Compound  Space group  System  Theory  Electronic DOS in a window of about ±0.4 eV centered on the Fermi energy [states/eV per atom]
Be12Ti  #12  neutral Ti-on-Be antisite (12-fold site), 26-atom supercell  LAK  0.204